Computed values

[r2SCAN meta-GGA] the Σ81 (778)[1-10] symmetric tilt grain boundary in bcc Mo (remark: not checked against measurements): work of separation of the interface = 4.37 J m⁻²